Calculations on the gas-phase reaction Rh(CH2CHCH2)(CO)2 + CH3CH2OH → Rh(CH3CH2O)(CO)2 + CH3CHCH2 with ωB97X-D3(BJ) yield a d(Rh-C) for the reacting bond of reactant 1 of 2.17 Å, a Mayer's bond order for the reacting rhodium-carbon bond in the first-listed reactant of 1.51, a Hirshfeld partial charge on the Rh atom of the first reactant of 0.16 e, a bond distance d(H–O) (reactant 2, reacting bond) of 0.96 Å and a Mayer bond order of the reacting H-O bond in the second reactant of 0.98.